DFT results

With UppASD, we obtain for CaFeLaNiO6 [Pc] a Curie temperature T_C from atomistic spin MC of 1234 K.